DFT results

MgCd<sub>4</sub>BeS<sub>3</sub>Te<sub>3</sub> (space group Cm) | AK13 | median energy of optical excitations: 6.145 eV